Al3MoW2N6 (P3m1, no. 156), neutral W-on-Mo antisite defect, 48-atom simulation cell, with respect to the elemental phases by DFT (r2SCAN) (remark: doubtful: the cells may differ in a second way, such as a distortion that only some of them made, so their differences needn't come from the stated change) -> formation energy -0.02 eV
tetragonal SiS2 (I-42d), Ir substituting for Si, 1 in 8 by DFT (LDA) -> net spin moment of the cell 1 μB, largest spin moment on one atom 0.416 μB
InPdPtY (F-43m, no. 216) by TM (remark: doubtful: it includes the strain energy of another functional's geometry) -> formation energy -0.86 eV/atom
YPt2Al3 (P-3m1), Sn substituting for Al, 1 in 27 by DFT (r2SCAN) -> density of states within about 0.4 eV of the Fermi level 0.347 states/eV per atom
ZnRh3Ca2 (R-3m, no. 166), neutral vacancy on the Rh sublattice, supercell of 24 atoms by hybrid DFT (HSE06) -> density of states within about 0.4 eV of the Fermi level 0.383 states/eV per atom
(1 0 0)-oriented ZnAgPO4 surface (I-4, no. 82), thickness t = 12.8 Å by DFT (r2SCAN) -> ionization potential 7.17 eV
(11-20)-oriented ZnV4C2S surface (P-6m2, no. 187), thickness t = 6.0 Å by DFT (PBEsol) -> computed band gap 0.00 eV
NiRhLa2B2N2 (P-4m2, no. 115), neutral vacancy on the N sublattice, supercell of 32 atoms by TM -> density of states within about 0.4 eV of the Fermi level 0.343 states/eV per atom
MoSeTe (P63mc), sheet, 2 layers by DFT (LDA) -> computed smallest direct gap 0.785 eV
CuIrMg3 (Cmcm, no. 63) by PET-OMat-S (machine-learned potential) -> volume 16.6 Å³/atom
LaBaSi2 (P21/m, no. 11), Lu incorporated on the Ba sublattice, site fraction 1/8 by DFT (PBEsol) -> substitution energy 0.49 eV
CsK2I2Br (Cmmm) by HSEsol -> computed band gap 4.75 eV
Ni2BaGe (R-3m, no. 166) by r2SCAN+rVV10 -> density of states within about 0.2 eV of the Fermi level 0.714 states/eV per atom, mean Fermi velocity 4.128 10⁵ m/s
ordered Sn0.6Ge0.4SSe (Cm, no. 8), freestanding sheet, 1-layer-thick film by PBEsol+D3(BJ) (remark: doubtful) -> ionization potential 5.75 eV
A15 V3Ir (Pm-3n), Sn substituting for Ir, 1 in 8 by PET-OMat-S (machine-learned potential) -> substitution energy 2.00 eV
AlGa4InP6 (Pmm2, no. 25), neutral vacancy on the P sublattice (site 1 of 6), supercell of 24 atoms by DFT (r2SCAN) -> mean outward shift of the defect site's first shell of neighbours -0.110 Å, largest shift of a host atom 0.882 Å
(1 0 0)-oriented RhRuBaP2 surface (I-4m2, no. 119), thickness t = 5.9 Å by DFT (PBEsol) -> surface energy 1.55 J/m2
ordered Hf0.5Ti0.5NiSi (R3m, no. 160) by MACE-MPA-0 (machine-learned potential) -> bulk modulus 152 GPa
(1 1 0)-oriented Ru3Nb2Ti surface (P4/mmm, no. 123), thickness t = 8.6 Å by HISS -> work function 4.64 eV
CaY2Au2CuIn3 (Amm2), (110) surface, 7.1 Å film by SOGGA -> work function 3.29 eV
SnRhHf (P-62c, no. 190), neutral vacancy on the Rh sublattice (10-fold site), 36-atom simulation cell, with respect to the elemental phases by r2SCAN-L (remark: doubtful: it includes the strain energy of another functional's geometry) -> formation energy 2.59 eV
Ti2Cr2C3N (R-3m) by SevenNet-l3i5 (machine-learned potential) -> elastic constant C44 119.6 GPa, Poisson's ratio (Hill average) 0.326, longitudinal speed of sound in a polycrystal 8.472 km/s, transverse speed of sound in a polycrystal 4.306 km/s, elastic Debye temperature 686.7 K
(1 1 0)-oriented AgPdSc2 surface (P4/mmm, no. 123), thickness t = 14.1 Å by DFT (PBEsol) (remark: doubtful: the k-mesh, or the interpolation on it, may be too coarse) -> density of states within about 0.2 eV of the Fermi level 0.816 states/eV per atom
ordered AgGa2AsSe0.5S1.5 (C2, no. 5) by PET-OMat-S (machine-learned potential) -> bulk modulus 57 GPa
Pd4ScBa2Sb3 (P-4m2, no. 115), Bi incorporated on the Sb sublattice (5-fold site), Bi doping level: 16.7% by DFT (r2SCAN) -> density of states within about 0.4 eV of the Fermi level 0.539 states/eV per atom
Pd2S3 (Pmmn, no. 59), freestanding sheet, layer count 2 by vdW-DF-cx -> electron affinity 4.71 eV
(1 0 0)-oriented Ge3Si2C surface (I-4m2, no. 119), d_slab = 3.7 Å, hydrogen termination by vdW-DF3-opt2 (remark: doubtful: it includes the strain energy of another functional's geometry) -> surface energy relative to the bulk and H2 molecules 0.022 J/m²
stannite Cu2HgSnSe4 (I-42m), Ru substituting for Cu, 1 in 8 by GAM (remark: doubtful: it includes the strain energy of another functional's geometry) -> substitution energy 1.98 eV
ordered Sc0.625In0.375N (P4mm, no. 99) by WC -> formation energy -1.22 eV/atom
InGa3BP5 (R3m) by r2SCAN+SOC -> electron effective mass 0.20 m_e
2H-VSe2 (P63/mmc), sheet, 1 layer by HSE06+D3(BJ) -> electron affinity 5.39 eV
Cu4Sc2YMg (R-3m, no. 166), Ag incorporated on the Cu sublattice (11-fold site), site fraction 1/16 by DFT (r2SCAN) -> density of states within about 0.4 eV of the Fermi level 0.613 states/eV per atom